Computed values

Crystal & Case & Theory & Remark & Result \\
\hline
ZnO (hexagonal, P63mc) with 6.25% Sb occupancy on the Zn site (2.6×10²¹ cm⁻³) & periodic array of neutral dopants, at the undoped r2SCAN lattice, site symmetry 1, no spin-orbit coupling & LAK on r2SCAN geometries & not checked against measurements; another form is close in energy, and other methods may prefer it; the mass is rough, as the band is strongly mixed & band velocity relative to the undoped band's (corrected for the array's band folding, at the Fermi surface) 0.78 \\
R3m-phase InGaZnO$_{4}$ doped on the O site at Se/(Se + O) = 2.78 at.% (1.4×10²¹ Se atoms/cm³) & crystal with Ga and Zn in separate layers, periodic array of neutral dopants, site beside 1 Ga and 3 Zn, at the undoped r2SCAN lattice, site symmetry m, no spin-orbit coupling & HSE06 on r2SCAN geometries & not checked against measurements; another form is close in energy, and other methods may prefer it & band velocity relative to the undoped band's (corrected for the array's band folding, conduction band, at the level that one electron per dopant would reach) 1.01; spectral weight kept by the unfolded band (conduction band, at the level that one electron per dopant would reach) 95 %; share of the band on Se (conduction band, at the level that one electron per dopant would reach) 1.7 %; share of the band on the replaced atom before doping (conduction band, at the level that one electron per dopant would reach) 1.2 % \\
Si (Fd-3m) with Ge on 1.85% of the Si sites (9.2×10²⁰ cm⁻³) & periodic array of neutral dopants, at the undoped r2SCAN lattice, no spin-orbit coupling & DFT (r2SCAN) & not checked against measurements & band velocity relative to the undoped band's (corrected for the array's band folding, conduction band, at the level that one electron per dopant would reach) 1; spectral weight kept by the unfolded band (conduction band, at the level that one electron per dopant would reach) 100 %; share of the band on Ge (conduction band, at the level that one electron per dopant would reach) 2.0 %; share of the band on the replaced atom before doping (conduction band, at the level that one electron per dopant would reach) 1.9 % \\
Si3Ge (P-4m2) with In on 1.04% of the Si sites (3.8×10²⁰ cm⁻³) & ordered alloy, periodic array of neutral dopants, site beside 2 Si and 2 Ge, at the undoped r2SCAN lattice, site symmetry mm2, no spin-orbit coupling & TASK on r2SCAN geometries & not checked against measurements; another form is close in energy, and other methods may prefer it & band velocity relative to the undoped band's (corrected for the array's band folding, at the Fermi surface) 0.91; spectral weight kept by the unfolded band (at the Fermi surface) 75 %; share of the band on In (at the Fermi surface) 6.8 %; share of the band on the replaced atom before doping (at the Fermi surface) 0.7 % \\
R3m-phase InGaZnO$_{4}$ doped on the Ga site at Tl/(Tl + Ga) = 25 at.% (3.1×10²¹ Tl atoms/cm³) & Ga and Zn on separate crystal planes, periodically arranged neutral dopants, cell fixed to the undoped r2SCAN one, spin-orbit interaction omitted & HSE06 on r2SCAN geometries & not checked against measurements & band velocity relative to the undoped band's (corrected for the array's band folding, conduction band, at the level that one electron per dopant would reach) 0.90; spectral weight kept by the unfolded band (conduction band, at the level that one electron per dopant would reach) 74 %; share of the band on Tl (conduction band, at the level that one electron per dopant would reach) 25 %; share of the band on the replaced atom before doping (conduction band, at the level that one electron per dopant would reach) 4.3 % \\
monoclinic β-Ga$_{2}$O$_{3}$ (C2/m) with 1.11% of the O atoms replaced by F (6.3×10²⁰ cm⁻³) & r2SCAN cell dimensions of the dopant-free crystal, periodic neutral dopants, site 3-fold coordinated by Ga (1 of these tetrahedral), local point group m, spin-orbit effects excluded & LAK on r2SCAN geometries & not checked against measurements; another form is close in energy, and other methods may prefer it & band velocity relative to the undoped band's (corrected for the array's band folding, at the Fermi surface) 1; spectral weight kept by the unfolded band (at the Fermi surface) 98 %; share of the band on F (at the Fermi surface) 0.4 %; share of the band on the replaced atom before doping (at the Fermi surface) 0.5 % \\
InGaZnO$_{4}$ (R3m) with [Be_Zn] = 7.7×10²⁰ cm⁻³ (6.25% of all Zn sites) & Ga and Zn on separate crystal planes, periodically arranged neutral dopants, cell fixed to the undoped r2SCAN one, spin-orbit interaction omitted & TASK on r2SCAN geometries & not checked against measurements & band velocity relative to the undoped band's (corrected for the array's band folding, conduction band, at the level that one electron per dopant would reach) 0.99; spectral weight kept by the unfolded band (conduction band, at the level that one electron per dopant would reach) 99 %; share of the band on Be (conduction band, at the level that one electron per dopant would reach) 0.1 %; share of the band on the replaced atom before doping (conduction band, at the level that one electron per dopant would reach) 0.5 % \\
GaN (P63mc) with Si on 1.39% of the Ga sites (6.1×10²⁰ cm⁻³) & periodic array of neutral dopants, at the undoped r2SCAN lattice, no spin-orbit coupling & LAK on r2SCAN geometries & not checked against measurements & band velocity relative to the undoped band's (corrected for the array's band folding, at the Fermi surface) 1; spectral weight kept by the unfolded band (at the Fermi surface) 99 %; share of the band on Si (at the Fermi surface) 0.4 %; share of the band on the replaced atom before doping (at the Fermi surface) 0.5 % \\
Si-doped InP (F-43m, 6.25% of P sites substituted, 1.2×10²¹ cm⁻³) & without spin-orbit coupling, r2SCAN+rVV10 cell size and shape kept as before doping, periodically spaced neutral dopants & DFT (r2SCAN) & not checked against measurements; the mass is rough, as the band is strongly mixed & band velocity relative to the undoped band's (corrected for the array's band folding, at the Fermi surface) 1.03 \\
ZnO (P63mc) with La on 6.25% of the Zn sites (2.6×10²¹ cm⁻³) & periodic array of neutral dopants, at the undoped r2SCAN lattice, no spin-orbit coupling & LAK on r2SCAN geometries & not checked against measurements & band velocity relative to the undoped band's (corrected for the array's band folding, at the Fermi surface) 0.99; spectral weight kept by the unfolded band (at the Fermi surface) 85 %; share of the band on La (at the Fermi surface) 5.1 %; share of the band on the replaced atom before doping (at the Fermi surface) 2.7 % \\
aluminum-doped 4H-SiC (P6_3mc) with [Al_Si] = 7.6×10²⁰ cm⁻³ (1.56% of that sublattice) & periodically repeated neutral dopants, h site coordinated by 4 C, r2SCAN lattice constants of the pristine host, site symmetry 3m, no SOC & HSE06 on r2SCAN geometries & not checked against measurements; another form is close in energy, and other methods may prefer it & band velocity relative to the undoped band's (corrected for the array's band folding, at the Fermi surface) 0.98; spectral weight kept by the unfolded band (at the Fermi surface) 83 %; share of the band on Al (at the Fermi surface) 2.1 %; share of the band on the replaced atom before doping (at the Fermi surface) 0.4 % \\
Fd-3m Ge_(1−x)In_x with x = 1.56% (6.8×10²⁰ substitutional In atoms per cm³) & periodic dopants in charge state q = 0, undoped lattice parameters from r2SCAN, w/o SOC, CB edge taken as E$_{c}$(L) & LAK on r2SCAN geometries & not checked against measurements & band velocity relative to the undoped band's (corrected for the array's band folding, at the Fermi surface) 0.99; spectral weight kept by the unfolded band (at the Fermi surface) 85 %; share of the band on In (at the Fermi surface) 5.3 %; share of the band on the replaced atom before doping (at the Fermi surface) 1.6 % \\
InGaZnO4 (R3m) with Zr on 11.1% of the In sites (1.4×10²¹ cm⁻³) & crystal with Ga and Zn in separate layers, periodic array of neutral dopants, at the undoped r2SCAN lattice, no spin-orbit coupling & LAK on r2SCAN geometries & not checked against measurements & band velocity relative to the undoped band's (corrected for the array's band folding, at the Fermi surface) 0.97; spectral weight kept by the unfolded band (at the Fermi surface) 96 %; share of the band on Zr (at the Fermi surface) 1.2 %; share of the band on the replaced atom before doping (at the Fermi surface) 2.9 % \\
2H-WS2 (P63/mmc) with P on 1.56% of the S sites (5.7×10²⁰ cm⁻³) & bulk layered crystal, periodic array of neutral dopants, at the undoped r2SCAN+rVV10 lattice, no spin-orbit coupling & TASK on r2SCAN+rVV10 geometries & not checked against measurements & band velocity relative to the undoped band's (corrected for the array's band folding, at the Fermi surface) 0.95; spectral weight kept by the unfolded band (at the Fermi surface) 80 %; share of the band on P (at the Fermi surface) 5.5 %; share of the band on the replaced atom before doping (at the Fermi surface) 0.5 % \\
InAs (F-43m) with C on 6.25% of the As sites (1.1×10²¹ cm⁻³) & periodic array of neutral dopants, at the undoped r2SCAN+rVV10 lattice, no spin-orbit coupling & DFT (r2SCAN) & not checked against measurements & band velocity relative to the undoped band's (corrected for the array's band folding, at the Fermi surface) 0.95; spectral weight kept by the unfolded band (at the Fermi surface) 96 %; share of the band on C (at the Fermi surface) 3.3 %; share of the band on the replaced atom before doping (at the Fermi surface) 4.5 % \\
Sn-substituted Si$_{3}$Ge (P-4m2, 12.5% of the Ge sublattice, dopant concentration 1.5×10²¹ cm⁻³) & periodically doped ordered alloy, neutral impurities, r2SCAN cell parameters from before doping, excluding SOC & TASK on r2SCAN geometries & not checked against measurements & band velocity relative to the undoped band's (corrected for the array's band folding, conduction band, at the level that one electron per dopant would reach) 1; spectral weight kept by the unfolded band (conduction band, at the level that one electron per dopant would reach) 99 %; share of the band on Sn (conduction band, at the level that one electron per dopant would reach) 4.8 %; share of the band on the replaced atom before doping (conduction band, at the level that one electron per dopant would reach) 4.5 % \\